Simulation summary

## ZrTaNb2Co2 in Fmm2, No. 42
r2SCAN results
rigidity modulus: 47.2 GPa
Young's modulus of elasticity: 131 GPa
Poisson's ratio: 0.39
density: 9.99 g/cm3
incompressibility K: 190 GPa
elastic anisotropy index Aᵁ: 0.90